DFT results

## Bi4PO4Br in C2/m
PBE+D3 results
theoretical Eg (direct): 0.257 eV

## Ga6SbBi5 in Pmm2, +1.6% uniaxial strain along [100]
PBEsol results
atomic volume: 31.3 Å^3/atom

## tantalum niobium phosphide TaNbP2 in Pmm2, +5.4% shear strain between [001] and [010]
PBEsol results
avg. NN distance rNN: 2.458 angstrom
shortest center-to-vertex distance in the P coordination polyhedron: 2.458 angstrom
longest P–X distance (X = first-shell neighbor): 2.598 angstrom

## gallium aluminum nitride GaAl2N3 in P6_3mc
PBEsol results
hole effective mass mh* harmonically averaged over directions: 0.800 m_0